Computed values

O3 adsorbed on Ir(111); optB88-vdW//rev-vdW-DF2 (remark: the same calculation in rev-vdW-DF2 missed its lab check on binding energies; some starts fell apart, so it may be short-lived); harmonic free energy of adsorption at 10 Pa (200 °C) -1.51 eV; harmonic free energy of adsorption at 10 Pa (300 °C) -1.26 eV; harmonic free energy of adsorption at 10 Pa (400 °C) -1.02 eV
CH3OH adspecies on the Si termination of Mo3Si(110); optB88-vdW//rev-vdW-DF2 (remark: the same calculation in rev-vdW-DF2 missed its lab check on binding energies); harmonic free energy of adsorption at 10 Pa (200 °C) 0.45 eV; harmonic free energy of adsorption at 10 Pa (300 °C) 0.69 eV; harmonic free energy of adsorption at 10 Pa (400 °C) 0.93 eV
C2H6/t-WSi2(112) (Si-terminated); r2SCAN+rVV10//rev-vdW-DF2 (remark: the same calculation in rev-vdW-DF2 missed its lab check on binding energies); harmonic free energy of adsorption at 10 Pa (200 °C) 0.71 eV; harmonic free energy of adsorption at 10 Pa (300 °C) 0.89 eV; harmonic free energy of adsorption at 10 Pa (400 °C) 1.08 eV
Al-terminated γ-TiAl(110) surface with adsorbed Al(CH3CH(CH2)CH3)I2; optB88-vdW//rev-vdW-DF2 (remark: the same calculation in rev-vdW-DF2 missed its lab check on binding energies; some starts fell apart, so it may be short-lived); harmonic free energy of adsorption at 10 Pa (200 °C) -0.57 eV; harmonic free energy of adsorption at 10 Pa (300 °C) -0.28 eV; harmonic free energy of adsorption at 10 Pa (400 °C) 0.00 eV